Calculated properties

[r2SCAN] HfPtS4 [P2/m]: theoretical energy gap = 0.98 eV